Simulation summary

Q: What does rev-vdW-DF2 on r2SCAN+rVV10 geometries give for Zn/h-BN (one Zn atom, pristine unsupported monolayer) (remark: the same calculation in r2SCAN+rVV10 missed its lab check)?
A: The E_b at the lowest-energy site, relative to the free atom (positive = bound) is 0.12 eV and the energy of the transition state for crossing the sheet, with the free atom as zero is 7.85 eV.

Q: What does RPBE on r2SCAN+rVV10 geometries give for single Ru atom on freestanding 1H-phase MoSe₂ monolayer with two Se vacancies on opposite faces at nearest sites (remark: the same calculation in r2SCAN+rVV10 missed its lab check)?
A: The E_b at the lowest-energy site, relative to the free atom (positive = bound) is 3.88 eV, the energy of the transition state for crossing the sheet, with the free atom as zero is -2.40 eV, the energy at the most stable site relative to an adatom on the pristine sheet is -1.97 eV and the ΔE_TS for passing through the sheet (ref. adatom on pristine sheet) is -0.50 eV.

Q: What does r2SCAN+rVV10 give for single Ru atom on freestanding GaS monolayer with one S vacancy in the top S layer (remark: this method missed its lab check)?
A: The E_b at the lowest-energy site, relative to the free atom (positive = bound) is 6.90 eV, the formation energy at the most stable site, referenced to bulk Ru is -0.23 eV and the energy at the most stable site relative to an adatom on the pristine sheet is -5.41 eV.

Task: estimate the RPBE on rescaled r2SCAN geometries result for interstitial N paired with interstitial O in molybdenum (space group Im3̄m) (108-site supercell, 2.86 Å apart, sharing 1 host neighbour, N beside 6 Mo, O beside 5 Mo) (remark: not checked against measurements; the interaction reaches far, so further shells and periodic images may matter).
Answer: binding energy of the complex (positive if association is favoured) 0.417 eV

Task: estimate the r2SCAN+rVV10 result for one Sr atom on a perfect hexagonal SiO₂ bilayer sheet without a substrate (remark: this method missed its lab check).
Answer: E_b at the lowest-energy site, relative to the free atom (positive = bound) 0.46 eV, energy of the transition state for crossing the sheet, with the free atom as zero 1.21 eV, formation energy at the most stable site, referenced to bulk Sr 1.51 eV and formation energy of the pass-through transition state, referenced to bulk Sr 3.19 eV

Task: estimate the PBEsol on rescaled r2SCAN geometries result for the O-S pair (interstitial O and S off-centre on a vacant Al site) in Al (space group Fm-3m) (108-site supercell, 4.99 Å apart, sharing no host neighbours, O beside 4 Al, S beside 5 Al) (remark: not checked against measurements; takes r2SCAN's k-mesh correction, which is too large for this functional; may include binding to the vacancy beside S; may not be converged with the k-mesh).
Answer: binding energy of the complex (positive if association is favoured) 0.096 eV

Q: What does r2SCAN+rVV10 give for one Ga atom on a free-standing 1H-MoSe₂ monolayer with an Se tetravacancy, two adjacent sites vacant in both the top and bottom faces (remark: this method missed its lab check)?
A: The E_b at the lowest-energy site, relative to the free atom (positive = bound) is 3.31 eV, the energy of the transition state for crossing the sheet, with the free atom as zero is -3.19 eV, the formation energy at the most stable site, referenced to bulk Ga is -0.28 eV, the formation energy of the pass-through transition state, referenced to bulk Ga is -0.16 eV, the energy at the most stable site relative to an adatom on the pristine sheet is -2.07 eV and the ΔE_TS for passing through the sheet (ref. adatom on pristine sheet) is -1.94 eV.

Task: estimate the HSE06+rVV10 on r2SCAN+rVV10 geometries result for one V atom on a free-standing 1H-MoS₂ monolayer with an S tetravacancy, two adjacent sites vacant in both the top and bottom faces (remark: the same calculation in r2SCAN+rVV10 missed its lab check).
Answer: E_b at the lowest-energy site, relative to the free atom (positive = bound) 4.23 eV, energy of the transition state for crossing the sheet, with the free atom as zero -2.89 eV, energy at the most stable site relative to an adatom on the pristine sheet -2.22 eV and ΔE_TS for passing through the sheet (ref. adatom on pristine sheet) -0.88 eV

Task: estimate the HSE06+rVV10 on r2SCAN+rVV10 geometries result for isolated Cu atom on free-standing monolayer h-BN with a tetravacancy (one N and its 3 neighbours removed) whose 6 rim sites are occupied by O (remark: the same calculation in r2SCAN+rVV10 missed its lab check).
Answer: E_b at the lowest-energy site, relative to the free atom (positive = bound) 0.23 eV, energy of the transition state for crossing the sheet, with the free atom as zero 0.26 eV, energy at the most stable site relative to an adatom on the pristine sheet 0.02 eV and ΔE_TS for passing through the sheet (ref. adatom on pristine sheet) 0.51 eV

Task: estimate the HSE06+rVV10 on r2SCAN+rVV10 geometries result for Bi adatom on freestanding h-BN monolayer with a one-ring, six-atom pore, 6 rim atoms each bonded to one H (remark: the same calculation in r2SCAN+rVV10 missed its lab check).
Answer: E_b at the lowest-energy site, relative to the free atom (positive = bound) 0.22 eV, energy of the transition state for crossing the sheet, with the free atom as zero 1.83 eV, energy at the most stable site relative to an adatom on the pristine sheet -0.03 eV and ΔE_TS for passing through the sheet (ref. adatom on pristine sheet) 2.01 eV

Q: What does HSE06+rVV10 on r2SCAN+rVV10 geometries give for one Ir atom on free-standing monolayer h-BN with a 21.8° tilt boundary of pentagons and heptagons, with N-N bonds (remark: the same calculation in r2SCAN+rVV10 missed its lab check)?
A: The E_b at the lowest-energy site, relative to the free atom (positive = bound) is 1.92 eV and the energy at the most stable site relative to an adatom on the pristine sheet is -1.03 eV.

Task: estimate the rev-vdW-DF2 on r2SCAN+rVV10 geometries result for one Y atom on free-standing monolayer 1H-MoS2 with three empty S columns about one ring (remark: the same calculation in r2SCAN+rVV10 missed its lab check).
Answer: E_b at the lowest-energy site, relative to the free atom (positive = bound) 6.51 eV, energy of the transition state for crossing the sheet, with the free atom as zero -3.41 eV, energy at the most stable site relative to an adatom on the pristine sheet -3.98 eV and ΔE_TS for passing through the sheet (ref. adatom on pristine sheet) -0.87 eV

Q: What does RPBE on rev-vdW-DF2 geometries give for one lithium atom on free-standing monolayer 1H-TaS₂ with oxygen in place of one sulfur of the upper face (remark: the same calculation in r2SCAN+rVV10 missed its lab check)?
A: The E_b at the lowest-energy site, relative to the free atom (positive = bound) is 3.42 eV, the energy of the transition state for crossing the sheet, with the free atom as zero is 0.38 eV, the energy at the most stable site relative to an adatom on the pristine sheet is -0.16 eV and the ΔE_TS for passing through the sheet (ref. adatom on pristine sheet) is 3.64 eV.

Task: estimate the r2SCAN+rVV10 result for one Ni atom on free-standing pristine monolayer 1H-MoS2, at 6% biaxial tension (remark: this method missed its lab check).
Answer: E_b at the lowest-energy site, relative to the free atom (positive = bound) 3.57 eV, energy of the transition state for crossing the sheet, with the free atom as zero -2.10 eV, formation energy at the most stable site, referenced to bulk Ni 1.28 eV and formation energy of the pass-through transition state, referenced to bulk Ni 2.74 eV

Task: estimate the PBEsol on rescaled r2SCAN geometries result for a pair of substitutional W and P atoms on the Cu sublattice of copper (space group Fm3̄m) (108-site supercell, 4.45 Å apart, on lattice sites 4.37 Å apart, sharing 2 host neighbours) (remark: the same calculation in r2SCAN missed its lab check on indium's pairs in Cu and Ag).
Answer: binding energy of the complex (positive if association is favoured) 0.071 eV

Task: estimate the rev-vdW-DF2 on r2SCAN+rVV10 geometries result for one Rh atom on defect-free freestanding single-layer 1T-HfS₂ (remark: the same calculation in r2SCAN+rVV10 missed its lab check).
Answer: E_b at the lowest-energy site, relative to the free atom (positive = bound) 4.64 eV and energy of the transition state for crossing the sheet, with the free atom as zero -2.34 eV